Task: estimate the r²SCAN with HSE06 band edges result for Si on Al's site in Al2Se3 [Cc] (site 4a at 0.16 0.4 0.49, in the growth that favours it most).
Answer: defect formation energy E^f for a mid-gap Fermi level 1.15 eV